{"formula": "Al2C", "sg": "R-3m", "xc": "r2SCAN", "V/N [Å³/atom]": 13.2}